{"compound": "gas-phase reaction IrCp(chd) + NH3 → Ir(NH2)(chd) + CpH", "system": "chd: 1,3-cyclohexadiene", "method": "PBE0-D3(BJ)", "remark": "not checked against measurements; the saddle lies below the separated products; the barrier from the reactants' complex may be much higher", "single-step enthalpy of the transition state relative to separated reactants at 298 K [kJ mol⁻¹]": 148.4, "S(TS) − ΣS(separated reactants) at 298 K and 1 bar, one step [J/(mol K)]": -151}
{"compound": "gaseous Nb(NEt2)⁻", "system": "quartet, anion of: (diethylamido)niobium", "method": "ωB97X-D3(BJ)", "charge on the Nb atom from Hirshfeld population analysis (HPA) [e]": -0.58, "Hirshfeld partial charge on the diethylamino group [e]": -0.42, "Hirshfeld spin population on the Nb atom": 2.89, "Hirshfeld ρ_spin(NEt2)": 0.11}
{"compound": "surface dissociation step N2(ad) → 2 N(ad) on rhodium(111) with a pre-existing oxygen coverage of 9.9 atoms per nm²", "system": "slab cell with a surface area of 1.01 nm²", "method": "harmonic transition-state theory on r²SCAN+rVV10//rev-vdW-DF2", "remark": "the same calculation in rev-vdW-DF2 missed its lab check on clean surfaces' barriers; the layer rearranges into a higher form than its reference, and a lower one may exist; the barrier may be too high, as the path starts above the reactants' lowest state; the search may have missed a lower arrangement of the layer; the slab's lower magnetic state isn't used", "log₁₀(k_−1/s⁻¹), reverse step, per site with θ = 1 for each reacting adsorbate, T = 300 °C": 0.5}
{"compound": "hydroxylated anatase TiO2(001) (4.7 terminal OH per nm²) with adsorbed O2", "system": "intact molecule, surface coverage 0.78 nm^-2", "method": "r²SCAN+rVV10", "remark": "not checked against measurements; the real surface's reconstruction is left out", "adsorption energy, defined as E(adsorbate/surface) − E(surface) − E(free adsorbate) [eV]": -0.17}
{"compound": "elementary step AlH(CH3)2* → AlH(CH3)* + CH3* over the Al/Ni termination of NiAl(110) after deposition of 12.8 Al atoms per nm²", "system": "slab cell with a surface area of 0.94 nm²", "method": "harmonic transition-state theory on RPBE//rev-vdW-DF2", "remark": "an adsorbed state may be short-lived; the surface itself rearranges", "log₁₀(k_−1/s⁻¹), reverse step, per site with θ = 1 for each reacting adsorbate, T = 300 °C": 8.4}
{"compound": "elementary step AlH(CH3)2* → AlH(CH3)* + CH3* over the Al/Sc termination of Al3Sc(111) after deposition of 16.4 Al atoms per nm²", "system": "slab cell with a surface area of 1.16 nm²", "method": "harmonic transition-state theory on r²SCAN+rVV10//rev-vdW-DF2", "remark": "the same calculation in rev-vdW-DF2 missed its lab check on clean surfaces' barriers; the surface itself rearranges; the layer rearranges into a lower form than its reference; an adsorbed state may be short-lived; counts from the reactant's rearranged layer", "log10 of the forward rate constant in s⁻¹ at 200 °C": 7.9, "log10 of the forward rate constant in s⁻¹ at 300 °C": 8.7, "log10 of the forward rate constant in s⁻¹ at 400 °C": 9.2}
{"compound": "clean Mo(110)", "system": "tetrakis(dimethylamido)hafnium adsorbed on a full inhibitor layer of butylphosphonic acid (bound by BuPO3H2 → PC4H10O3* + ½ H2; 5.9 per nm²), less one molecule per cell,, in-plane cell area 1.54 nm²", "method": "rev-vdW-DF2//r²SCAN+rVV10", "remark": "not checked against measurements; the reference layer relaxed to a lower form", "ΔE_ads for the molecularly adsorbed state (negative = stable) [eV]": -0.49}
{"compound": "gaseous BH2(NH2)", "system": "name: aminoborane", "method": "r²SCAN-D4//ωB97X-D3(BJ)", "remark": "not checked against measurements", "AIE [eV]": 10.18}